Computed values

When thermal ALD of RuSi on Ru/Si-terminated CsCl-type RuSi(110) from Ru(acac)3, then SiH3Cl (doses: 10 Pa for 2 s then 100 Pa for 10 s, with 5 s purges, acac: acetylacetonate) is calculated with a mean-field microkinetic model on RPBE//rev-vdW-DF2 (worse than guessing on published processes) (remark: this model missed its lab check; the model has no sink for the precursor's carbon, so any that stays limits growth; saturation is unsure, as dense layers rebuild the surface; no growth of RuSi; that may be false, as this functional puts deposition too far uphill), the net number of Ru atoms deposited per unit area per cycle at 100 °C is 0.00 atoms/nm², the net number of Si atoms deposited per unit area per cycle at 100 °C is 0.00 atoms/nm², the net number of Ru atoms deposited per unit area per cycle at 200 °C is 0.00 atoms/nm², the net number of Si atoms deposited per unit area per cycle at 200 °C is 0.00 atoms/nm², the net number of Ru atoms deposited per unit area per cycle at 300 °C is 0.00 atoms/nm² and the net number of Si atoms deposited per unit area per cycle at 300 °C is 0.00 atoms/nm².
When thermal-mode ALD Ru on Ru(0001) (precursor: Ru(CH2C(CH3)C(CH3)CH2)(CO)3, co-reactant: CH3CH(CH3)OH) (doses: 10 Pa for 2 s then 100 Pa for 10 s, with 5 s purges, dmbd: 2,3-dimethylbutadiene) is calculated with a mean-field microkinetic model on r2SCAN+rVV10//rev-vdW-DF2 (worse than guessing on published processes) (remark: this model missed its lab check; the model has no sink for the precursor's carbon, so any that stays limits growth; no growth of Ru, with solid C favoured; that may be false, as this functional puts deposition too far uphill; not yet steady), the net number of Ru atoms deposited per unit area per cycle at 100 °C is 0.00 atoms/nm² and the net number of Ru atoms deposited per unit area per cycle at 400 °C is 0.023 atoms/nm².